{"compound": "HfSiO4", "space_group": "P21", "method": "DFT (r2SCAN)", "remark": "doubtful", "reciprocal of the direction-averaged inverse hole effective mass [m_e]": 3.356}
{"compound": "HfGeSi2O8", "space_group": "Immm, orthorhombic", "method": "DFT (r2SCAN)", "reciprocal of the direction-averaged inverse hole effective mass [m_e]": 1.517}
{"compound": "Li8PbO6", "space_group": "R-3, rhombohedral", "system": "strained +2.25% in shear between [1-100] and [0001]", "method": "PBE+D3", "remark": "doubtful", "reciprocal of the direction-averaged inverse hole effective mass [m_e]": 1.663}
{"compound": "CuBiBr2I2", "space_group": "P2/m, monoclinic", "system": "under 6 GPa", "method": "r²SCAN+rVV10", "remark": "doubtful", "reciprocal of the direction-averaged inverse hole effective mass [m_e]": 0.764}